DFT results

Q: What does PET-MAD-S 1.6+D3(BJ) (machine-learned potential) give for Ba2F6Mg in I4/mmm (+1.5% biaxial strain in (001), no Poisson relaxation)?
A: The E_strained − E_unstrained is 3.466 meV/atom and the average of the two in-plane principal stresses (tension taken as positive) is 2.429 GPa.

Task: estimate the DFT (PBEsol) result for MgTe6Zn5 in P3m1 (+1.6% biaxial strain in (10-10), no Poisson relaxation).
Answer: E_strained − E_unstrained 4.914 meV/atom and average of the two in-plane principal stresses (tension taken as positive) 1.651 GPa

Q: What does DFT (PBEsol) give for P5Y in P21/m ([010] axis strained uniaxially by +1.6%)?
A: The E_strained − E_unstrained is 2.319 meV/atom and the tension-positive uniaxial stress is 2.383 GPa.

Task: estimate the r2SCAN meta-GGA result for SnSiGe2 in R3m (-1.5% biaxial strain in the (0001) plane).
Answer: E_strained − E_unstrained 5.762 meV/atom and average of the two in-plane principal stresses (tension taken as positive) -2.426 GPa